Computed values

According to r²SCAN+D3(BJ), the (001) surface of stishovite (SiO2) (P42/mnm) (8.0 Å film) has an ionisation energy of 7.09 eV. Experimentally, SiO2 (amorphous) has an ionisation energy of 9.4 eV.
At the r2SCAN level, ferroelectric orthorhombic zirconium dioxide(100) (t_film = 10.5 Å) shows an ionisation energy of 7.59 eV.
At the HSE03 level, a sheet of Sn3Se4S2 shows an ionisation energy of 6.62 eV.
At the vdW-DF-cx level, hexagonal cadmium sulphide(11-20) (P63/mmc) (t_film = 11.5 Å) shows an ionisation energy of 6.26 eV. Experimentally, CdS (P63mc) has an ionisation energy of 7.21 eV.
According to PBE, trigonal In2AlP2As(11-20) (P3m1) (t_film = 6.2 Å) has an ionisation energy of 5.30 eV.
At the PBEsol level, orthorhombic ordered Sn0.5Ge0.5O2(100) (Pmn21) (t_film = 6.1 Å) shows an ionisation energy of 7.63 eV.
At the WC level, rhombohedral ordered Sc0.5In0.5N(10-10) (R-3m) (t_film = 3.7 Å) shows an ionisation energy of 4.31 eV.
At the r2SCAN level, trigonal Ga2NP(11-20) (P3m1) (t_film = 7.0 Å) shows an ionisation energy of 5.54 eV.
According to HSE06@PBE, orthorhombic Li3PS2Se2(110) (Fmm2) (t_film = 11.6 Å) (remark: doubtful: the step to a band edge, which was taken from another method's bands, may not hold here) has an ionisation energy of 6.59 eV.
At the PBE level, rhombohedral ScAlCTe(11-20) (R3m) (t_film = 3.8 Å) shows an ionisation energy of 5.13 eV.
According to PBE, the (111) surface of CaF2 (Fm-3m) (9.4 Å film) has an ionisation energy of 8.04 eV. Experimentally, CaF2 (Fm-3m) has an ionisation energy of 11.96 eV (printed as work function, counted from valence band top).
At the PBE level, the (100) surface of HfTiO4 (P-421m) (9.3 Å film) shows an ionisation energy of 7.52 eV.